Computed values

Ti-Fe-Pd compound Ti₃Fe₂Pd in P4/mmm, No. 123, (110) surface, 6.1 Å film by r2SCAN+rVV10 -> average DOS within approximately ±0.2 eV of the Fermi level 0.859 states/eV per atom
Ta-Pd compound TaPd in P4/nmm, No. 129, (110) surface, 4.6 Å film by MGGAC -> average DOS within approximately ±0.2 eV of the Fermi level 1.077 states/eV per atom
YScSb in P4/nmm, (100) surface, 8.6 Å film by HSE03 -> average DOS within approximately ±0.2 eV of the Fermi level 0.951 states/eV per atom
Sc-Pd-Au compound Sc₅Pd₄Au in P4/mmm, No. 123 by HSE12 -> average DOS within approximately ±0.2 eV of the Fermi level 0.472 states/eV per atom
Pd-Ni-Sn compound PdNi₂Sn₄ in C2/m, No. 12, (110) surface, 11.6 Å film by HSE06 hybrid DFT -> average DOS within approximately ±0.2 eV of the Fermi level 0.445 states/eV per atom
CaNi2SiAs in I4mm, (100) surface, 4.0 Å film by DFT (PBEsol) -> average DOS within approximately ±0.2 eV of the Fermi level 0.715 states/eV per atom
Mn-Co-Pd compound MnCo₄Pd in P2/m, No. 10 by HSE06 hybrid DFT -> average DOS within approximately ±0.2 eV of the Fermi level 0.333 states/eV per atom, spin polarization around the Fermi energy -36.26 %, highest spin moment of any atom 3.996 μ_B
Zr-Ag-In compound Zr₂AgIn in P4/mmm, No. 123, (110) surface, 6.6 Å film by HSE06 hybrid DFT -> average DOS within approximately ±0.2 eV of the Fermi level 0.661 states/eV per atom